- Sn4HfSSe9 (Cm), 2D sheet, 1 layer: EV93 (remark: doubtful) electron affinity 4.90 eV
- Bi2Se2Te (Immm), (100) surface, 10.6 Å film: HSE12s electron affinity 4.58 eV
- InAgSTe (Cc), (010) surface, 8.6 Å film: MS1 electron affinity 4.17 eV
- BaSn2Te3 (P-1), (010) surface, 20.9 Å film: SG4 electron affinity 4.50 eV